Q: What does harmonic transition-state theory on rev-vdW-DF2 give for the reaction CoCp(CO)* → Co(CO)* + (Cp)* on Co/Si-terminated CoSi2(110) (remark: this method missed its lab check on barriers; the path may rise further; only an estimate, as no saddle converged)?
A: The log10 of the rate constant of the forward reaction in s⁻¹ at 200 °C is -3.8, the log10 of the rate constant of the forward reaction in s⁻¹ at 300 °C is -0.8, the log10 of the rate constant of the forward reaction in s⁻¹ at 400 °C is 1.3 and the base-10 logarithm of the per-site reverse rate constant in s⁻¹ at 300 °C and unit coverages is -6.7.